Computed values

- CdPbSSe (11-20) (P3m1, No. 156), thickness t = 4.1 Å: HSE06@PBE ionisation energy 5.58 eV